Sr2TiBiO6 (R-3) was studied in r²SCAN, where its formation energy from the elements equals -2.7 eV atom⁻¹. Within HSE06, intermetallic NbMo8 (I4/mmm) (remark: doubtful: it includes the strain energy of another functional's geometry) is found to have a formation energy from the elements of 0.0 eV atom⁻¹. Within rev-vdW-DF2, Ag2InNiF8 (P2/m) is found to have a formation energy from the elements of -1.8 eV atom⁻¹. Within SevenNet-0 (machine-learned potential), the silver aluminum selenide AgAlSe2 (R3m) is found to have a formation energy from the elements of -0.5 eV atom⁻¹. Within optB88-vdW, intermetallic Au2CoSn (P4/mmm) (remark: doubtful: it includes the strain energy of another functional's geometry) is found to have a formation energy from the elements of 0.3 eV atom⁻¹. Within HSE06, the rubidium manganese hydride Rb2MnH4 (I4/mmm) (remark: not the ground state; doubtful: it includes the strain energy of another functional's geometry) is found to have a formation energy from the elements of -0.1 eV atom⁻¹. Within SOGGA, intermetallic V5Cr4 (I4/mmm) (remark: doubtful: it includes the strain energy of another functional's geometry) is found to have a formation energy from the elements of -0.1 eV atom⁻¹. the palladium niobium sulfide Pd3Nb2S8 (P-3m1) was studied in SCAN+rVV10, where its formation energy from the elements equals -0.7 eV atom⁻¹.